{"formula": "a-GaZnO (Ga:Zn = 1:2)", "case": "O atom (neighbours Zn at 1.83 Å (which has 3 O), Zn at 1.87 Å (4 O), Zn at 1.90 Å (3 O); 3.05 Å from the defect) at an O vacancy (charge +1; the missing O was bonded to 1 Ga and 3 Zn; nearest metals Zn at 1.6 Å, Zn at 1.9 Å, Zn at 2.2 Å, Ga at 3.2 Å and Zn at 3.2 Å)", "xc": "HSE06 on r2SCAN geometries", "remark": "a learned potential made the glass; this form is never the stable one in HSE06", "s-like net spin within the atom's PAW radius [electrons]": 0.008, "p-orbital spin population in the atom's PAW sphere [electrons]": 0.052}
{"formula": "a-InGaO (In:Ga = 1:5)", "case": "In atom (neighbours O at 2.09, 2.11, 2.17, 2.18 and 2.24 Å; nearest metal Ga at 3.10 Å; 2.15 Å from the defect) at an O vacancy (charge +1; the missing O was bonded to 1 In and 2 Ga; nearest metals Ga at 1.8 Å, Ga at 2.0 Å, In at 2.1 Å, Ga at 3.6 Å and Ga at 3.6 Å)", "xc": "r²SCAN", "remark": "a learned potential made the glass; this form is never the stable one in HSE06", "s-like net spin within the atom's PAW radius [electrons]": 0.017, "p-orbital spin population in the atom's PAW sphere [electrons]": 0.015, "nd↑ − nd↓ in the atom's PAW sphere [electrons]": 0.008}
{"formula": "amorphous mixed oxide of indium, gallium and zinc in the atomic proportions 1:2:1", "case": "In atom (neighbours O at 2.12, 2.13 and 2.14 Å; nearest metal In at 3.14 Å; 1.74 Å from the defect) with the most spin in its sphere at an O vacancy (charge +1; the missing O was bonded to 1 In and 2 Ga; nearest metals In at 1.7 Å, Ga at 2.0 Å, Ga at 2.0 Å, Ga at 3.6 Å and Ga at 3.8 Å)", "xc": "HSE06 on r2SCAN geometries", "remark": "a learned potential made the glass; this form is never the stable one in HSE06", "s-like net spin within the atom's PAW radius [electrons]": 0.215, "p-orbital spin population in the atom's PAW sphere [electrons]": 0.097, "nd↑ − nd↓ in the atom's PAW sphere [electrons]": 0.000}
{"formula": "InGaZnO4 in the amorphous state", "case": "O atom (neighbours Ga at 1.86 Å (which has 4 O), Zn at 1.91 Å (4 O), Zn at 1.97 Å (4 O); 2.43 Å from the defect) at interstitial H (charge 0; as H on metal; nearest metals Zn at 1.8 Å, Zn at 2.7 Å, Ga at 3.0 Å, Ga at 3.3 Å and Ga at 3.3 Å)", "xc": "HSE06 on r2SCAN geometries", "remark": "a learned potential made the glass; this form is never the stable one in HSE06", "s-like net spin within the atom's PAW radius [electrons]": 0.007, "p-orbital spin population in the atom's PAW sphere [electrons]": 0.090}
{"formula": "a-GaZnO (Ga:Zn = 2:1)", "case": "O atom (neighbours Ga at 1.85 Å (which has 3 O), Ga at 1.97 Å (5 O), Zn at 2.06 Å (4 O), Ga at 2.17 Å (5 O); 3.34 Å from the defect) at an O vacancy (charge +1; the missing O was bonded to 2 Ga and 2 Zn; nearest metals Ga at 1.8 Å, Zn at 2.1 Å, Ga at 2.4 Å, Zn at 2.5 Å and Ga at 3.4 Å)", "xc": "r²SCAN", "remark": "a learned potential made the glass; this form is never the stable one in HSE06", "s-like net spin within the atom's PAW radius [electrons]": 0.006, "p-orbital spin population in the atom's PAW sphere [electrons]": 0.050}
{"formula": "amorphous mixed oxide of indium, gallium and zinc in the atomic proportions 3:1:1", "case": "O atom (neighbours Zn at 1.95 Å (which has 4 O), In at 2.14 Å (5 O), In at 2.17 Å (5 O), In at 2.33 Å (6 O); 2.84 Å from the defect) at an O vacancy (charge +1; the missing O was bonded to 3 In and 1 Zn; nearest metals In at 2.1 Å, In at 2.3 Å, Zn at 2.6 Å, In at 2.7 Å and Zn at 2.9 Å)", "xc": "HSE06 on r2SCAN geometries", "remark": "a learned potential made the glass; it may ionize in a larger cell; this form is never the stable one in HSE06", "s-like net spin within the atom's PAW radius [electrons]": 0.014, "p-orbital spin population in the atom's PAW sphere [electrons]": 0.041}
{"formula": "amorphous mixed oxide of indium, gallium and zinc in the atomic proportions 1:1:2", "case": "O atom (neighbours Ga at 1.82 Å (which has 3 O), Zn at 1.99 Å (4 O), Zn at 2.12 Å (4 O), In at 2.28 Å (6 O); 3.05 Å from the defect) at an O vacancy (charge +1; the missing O was bonded to 1 In and 2 Ga; nearest metals Ga at 1.8 Å, In at 2.3 Å, Ga at 3.0 Å, Zn at 3.1 Å and Ga at 3.4 Å)", "xc": "r²SCAN", "remark": "a learned potential made the glass; it may ionize in a larger cell; this form is never the stable one in HSE06", "s-like net spin within the atom's PAW radius [electrons]": 0.005, "p-orbital spin population in the atom's PAW sphere [electrons]": 0.031}
{"formula": "Ga2O3 in the amorphous state", "case": "Ga atom (neighbours O at 1.82, 1.83 and 1.83 Å; nearest metal Ga at 2.61 Å; 4.83 Å from the defect) with the most spin in its sphere at an O vacancy holding one H (charge 0; as H on metal; the missing O was bonded to 3 Ga; nearest metals Ga at 1.7 Å, Ga at 1.8 Å, Ga at 2.4 Å, Ga at 3.0 Å and Ga at 3.2 Å)", "xc": "LAK on r2SCAN geometries", "remark": "a learned potential made the glass; this form is never the stable one in HSE06", "s-like net spin within the atom's PAW radius [electrons]": 0.061, "p-orbital spin population in the atom's PAW sphere [electrons]": 0.094, "nd↑ − nd↓ in the atom's PAW sphere [electrons]": 0.013}
{"formula": "amorphous mixed oxide of indium, gallium and zinc in the atomic proportions 2:1:1", "case": "In atom (neighbours O at 2.04, 2.10, 2.11 and 2.18 Å; nearest metal Zn at 2.94 Å; 2.47 Å from the defect) at an O vacancy (charge +1; the missing O was bonded to 3 In and 1 Zn; nearest metals In at 2.1 Å, Zn at 2.2 Å, In at 2.3 Å, In at 2.5 Å and Ga at 3.3 Å)", "xc": "HSE06 on r2SCAN geometries", "remark": "a learned potential made the glass; it may ionize in a larger cell; this form is never the stable one in HSE06", "s-like net spin within the atom's PAW radius [electrons]": 0.011, "p-orbital spin population in the atom's PAW sphere [electrons]": 0.002, "nd↑ − nd↓ in the atom's PAW sphere [electrons]": 0.000}
{"formula": "amorphous mixed oxide of indium, gallium and zinc in the atomic proportions 4:2:3", "case": "In atom (neighbours O at 2.12, 2.19, 2.19, 2.23, 2.24 and 2.47 Å; nearest metal Zn at 3.09 Å; 4.97 Å from the defect) at an O vacancy (charge +1; the missing O was bonded to 3 In and 1 Zn; nearest metals Zn at 2.0 Å, In at 2.1 Å, In at 2.6 Å, In at 3.1 Å and Zn at 3.6 Å)", "xc": "HSE06 on r2SCAN geometries", "remark": "a learned potential made the glass; it may ionize in a larger cell; this form is never the stable one in HSE06", "s-like net spin within the atom's PAW radius [electrons]": 0.008, "p-orbital spin population in the atom's PAW sphere [electrons]": 0.004, "nd↑ − nd↓ in the atom's PAW sphere [electrons]": 0.001}
{"formula": "amorphous In-Ga-Zn oxide (In:Ga:Zn = 1:3:2)", "case": "O atom (neighbours Ga at 1.91 Å (which has 4 O), Zn at 2.00 Å (4 O), In at 2.16 Å (4 O), Zn at 2.22 Å (4 O); 3.09 Å from the defect) at an O vacancy holding one H (charge 0; as H on metal; the missing O was bonded to 2 In and 1 Ga; nearest metals In at 1.7 Å, In at 2.0 Å, Ga at 2.2 Å, Zn at 3.4 Å and Zn at 3.5 Å)", "xc": "HSE06 on r2SCAN geometries", "remark": "a learned potential made the glass; this form is never the stable one in HSE06", "s-like net spin within the atom's PAW radius [electrons]": 0.005, "p-orbital spin population in the atom's PAW sphere [electrons]": 0.030}
{"formula": "amorphous In-Ga oxide (In:Ga = 1:1)", "case": "O atom (neighbours Ga at 1.79 Å (which has 3 O), In at 2.08 Å (6 O), In at 2.15 Å (5 O); 2.95 Å from the defect) at an O vacancy (charge +1; the missing O was bonded to 1 In and 2 Ga; nearest metals In at 1.5 Å, Ga at 1.8 Å, Ga at 3.5 Å, Ga at 3.5 Å and In at 3.5 Å)", "xc": "r²SCAN", "remark": "a learned potential made the glass; this form is never the stable one in HSE06", "s-like net spin within the atom's PAW radius [electrons]": 0.003, "p-orbital spin population in the atom's PAW sphere [electrons]": 0.058}
{"formula": "amorphous mixed oxide of indium, gallium and zinc in the atomic proportions 3:2:1", "case": "O atom (neighbours Ga at 1.86 Å (which has 4 O), In at 2.13 Å (4 O), In at 2.44 Å (6 O), In at 2.44 Å (6 O); 2.93 Å from the defect) at an O vacancy (charge +1; the missing O was bonded to 3 In and 1 Ga; nearest metals In at 1.9 Å, In at 2.3 Å, In at 2.5 Å, Ga at 2.8 Å and In at 3.8 Å)", "xc": "LAK on r2SCAN geometries", "remark": "a learned potential made the glass; it may ionize in a larger cell; this form is never the stable one in HSE06", "s-like net spin within the atom's PAW radius [electrons]": 0.006, "p-orbital spin population in the atom's PAW sphere [electrons]": 0.062}
{"formula": "amorphous mixed oxide of indium, gallium and zinc in the atomic proportions 5:1:6", "case": "O atom (neighbours Zn at 1.95 Å (which has 3 O), Zn at 2.15 Å (4 O), In at 2.18 Å (6 O), Zn at 2.20 Å (4 O); 2.6 Å from the defect) at an O vacancy holding one H (charge 0; as H on metal; the missing O was bonded to 2 In and 2 Zn; nearest metals Zn at 1.9 Å, Zn at 2.1 Å, In at 2.1 Å, In at 2.3 Å and In at 3.7 Å)", "xc": "r²SCAN", "remark": "a learned potential made the glass; this form is never the stable one in HSE06", "s-like net spin within the atom's PAW radius [electrons]": 0.003, "p-orbital spin population in the atom's PAW sphere [electrons]": 0.074}
{"formula": "a-InZnO (In:Zn = 1:1)", "case": "O atom (neighbours Zn at 1.99 Å (which has 4 O), Zn at 2.01 Å (4 O), Zn at 2.02 Å (3 O), In at 2.16 Å (6 O); 2.89 Å from the defect) at an O vacancy (charge +1; the missing O was bonded to 1 In and 2 Zn; nearest metals Zn at 1.7 Å, Zn at 1.9 Å, In at 2.4 Å, In at 3.4 Å and Zn at 3.6 Å)", "xc": "HSE06 on r2SCAN geometries", "remark": "a learned potential made the glass; it may ionize in a larger cell; this form is never the stable one in HSE06", "s-like net spin within the atom's PAW radius [electrons]": 0.004, "p-orbital spin population in the atom's PAW sphere [electrons]": 0.028}
{"formula": "a-InGaO (In:Ga = 1:2)", "case": "In atom (neighbours O at 2.04, 2.05, 2.05 and 2.15 Å; nearest metal Ga at 3.10 Å; 4.89 Å from the defect) at an O vacancy (charge +1; the missing O was bonded to 1 In and 2 Ga; nearest metals In at 1.9 Å, Ga at 1.9 Å, Ga at 2.3 Å, Ga at 3.1 Å and Ga at 3.7 Å)", "xc": "r²SCAN", "remark": "a learned potential made the glass; this form is never the stable one in HSE06", "s-like net spin within the atom's PAW radius [electrons]": 0.004, "p-orbital spin population in the atom's PAW sphere [electrons]": 0.001, "nd↑ − nd↓ in the atom's PAW sphere [electrons]": 0.000}
{"formula": "amorphous mixed oxide of indium, gallium and zinc in the atomic proportions 3:1:2", "case": "In atom (neighbours O at 2.04, 2.07, 2.07, 2.19 and 2.39 Å; nearest metal Ga at 2.89 Å; 4.41 Å from the defect) at an O vacancy holding two H (charge +1; as two H on metals; the missing O was bonded to 2 In, 1 Ga and 1 Zn; nearest metals In at 2.1 Å, In at 2.1 Å, Ga at 2.3 Å, Zn at 2.8 Å and Ga at 3.3 Å)", "xc": "HSE06 on r2SCAN geometries", "remark": "a learned potential made the glass; this form is never the stable one in HSE06", "s-like net spin within the atom's PAW radius [electrons]": 0.002, "p-orbital spin population in the atom's PAW sphere [electrons]": 0.004, "nd↑ − nd↓ in the atom's PAW sphere [electrons]": 0.001}
{"formula": "amorphous mixed oxide of indium, gallium and zinc in the atomic proportions 1:4:1", "case": "Ga atom (neighbours O at 1.90, 1.92, 1.94 and 2.07 Å; nearest metal Ga at 2.84 Å; 1.86 Å from the defect) with the most spin in its sphere at an O vacancy (charge +1; the missing O was bonded to 3 In and 1 Ga; nearest metals Ga at 1.9 Å, In at 2.3 Å, In at 2.6 Å, In at 2.6 Å and Ga at 3.2 Å)", "xc": "LAK on r2SCAN geometries", "remark": "a learned potential made the glass; this form is never the stable one in HSE06", "s-like net spin within the atom's PAW radius [electrons]": 0.074, "p-orbital spin population in the atom's PAW sphere [electrons]": 0.059, "nd↑ − nd↓ in the atom's PAW sphere [electrons]": 0.007}
{"formula": "a-GaZnO (Ga:Zn = 5:1)", "case": "Ga atom (neighbours O at 1.84, 1.86, 1.86 and 1.87 Å; nearest metal Zn at 2.82 Å; 5.17 Å from the defect) at an O vacancy holding one H (charge 0; as H on metal; the missing O was bonded to 3 Ga; nearest metals Ga at 1.7 Å, Ga at 2.2 Å, Ga at 2.4 Å, Ga at 3.1 Å and Zn at 3.5 Å)", "xc": "LAK on r2SCAN geometries", "remark": "a learned potential made the glass; this form is never the stable one in HSE06", "s-like net spin within the atom's PAW radius [electrons]": 0.005, "p-orbital spin population in the atom's PAW sphere [electrons]": 0.004, "nd↑ − nd↓ in the atom's PAW sphere [electrons]": 0.001}
{"formula": "amorphous mixed oxide of indium, gallium and zinc in the atomic proportions 1:3:6", "case": "Ga atom (neighbours O at 1.83, 1.90 and 1.90 Å; nearest metal Zn at 2.93 Å; 1.81 Å from the defect) with the most spin in its sphere at an O vacancy (charge +1; the missing O was bonded to 2 Ga and 1 Zn; nearest metals Ga at 1.8 Å, Zn at 2.2 Å, Ga at 2.3 Å, Zn at 3.1 Å and Ga at 3.1 Å)", "xc": "HSE06 on r2SCAN geometries", "remark": "a learned potential made the glass; it may ionize in a larger cell; this form is never the stable one in HSE06", "s-like net spin within the atom's PAW radius [electrons]": 0.144, "p-orbital spin population in the atom's PAW sphere [electrons]": 0.110, "nd↑ − nd↓ in the atom's PAW sphere [electrons]": 0.005}
{"formula": "In2O3 in the amorphous state", "case": "In atom (neighbours O at 2.17, 2.18, 2.20, 2.24 and 2.26 Å; nearest metal In at 3.17 Å; 1.98 Å from the defect) at an O vacancy (charge +1; the missing O was bonded to 3 In; nearest metals In at 1.9 Å, In at 2.0 Å, In at 2.9 Å, In at 3.6 Å and In at 3.7 Å)", "xc": "HSE06 on r2SCAN geometries", "remark": "a learned potential made the glass; it may ionize in a larger cell; this form is never the stable one in HSE06", "s-like net spin within the atom's PAW radius [electrons]": 0.052, "p-orbital spin population in the atom's PAW sphere [electrons]": 0.033, "nd↑ − nd↓ in the atom's PAW sphere [electrons]": 0.006}
{"formula": "amorphous Ga-Zn oxide (Ga:Zn = 1:1)", "case": "O atom (neighbours Ga at 1.83 Å (which has 4 O), Zn at 2.00 Å (4 O), Zn at 2.04 Å (4 O), Ga at 2.21 Å (4 O); 3.37 Å from the defect) at an O vacancy (charge +1; the missing O was bonded to 2 Ga and 1 Zn; nearest metals Ga at 1.8 Å, Zn at 2.0 Å, Ga at 2.7 Å, Ga at 3.5 Å and Ga at 3.6 Å)", "xc": "HSE06 on r2SCAN geometries", "remark": "a learned potential made the glass; this form is never the stable one in HSE06", "s-like net spin within the atom's PAW radius [electrons]": 0.005, "p-orbital spin population in the atom's PAW sphere [electrons]": 0.037}
{"formula": "a-GaZnO (Ga:Zn = 1:5)", "case": "Zn atom (neighbours O at 1.89, 1.98, 1.99 and 2.14 Å; H at 1.71 Å; nearest metal Zn at 2.77 Å; 1.71 Å from the defect) at interstitial H (charge 0; as H on metal; nearest metals Zn at 1.7 Å, Zn at 1.7 Å, Zn at 2.4 Å, Ga at 3.0 Å and Ga at 3.3 Å)", "xc": "HSE06 on r2SCAN geometries", "remark": "a learned potential made the glass; this form is never the stable one in HSE06", "s-like net spin within the atom's PAW radius [electrons]": -0.013, "p-orbital spin population in the atom's PAW sphere [electrons]": -0.012, "nd↑ − nd↓ in the atom's PAW sphere [electrons]": 0.093}
{"formula": "amorphous mixed oxide of indium, gallium and zinc in the atomic proportions 2:1:3", "case": "H atom (neighbours Ga at 1.55 Å (which has 3 O), Zn at 1.98 Å (4 O); nearest O at 2.41 and 2.62 Å) at an O vacancy holding one H (charge 0; as H on metal; the missing O was bonded to 2 In, 1 Ga and 1 Zn; nearest metals In at 1.7 Å, In at 1.8 Å, Ga at 2.5 Å, Zn at 2.6 Å and Zn at 3.2 Å)", "xc": "HSE06 on r2SCAN geometries", "remark": "a learned potential made the glass; this form is never the stable one in HSE06", "s-like net spin within the atom's PAW radius [electrons]": 0.009}